compound	symmetry	system	method	result
Al6CuAg2NiCo2	No. 25	-	MACE-MPA-0 (machine-learned potential)	lowest optical phonon frequency at Γ (imaginary shown as negative) 37.73 cm-1
NiCo2RuSi8	No. 160	ε = -4.5% along [11-20], all other strain components zero	r²SCAN	calculated band-gap energy 0.00 eV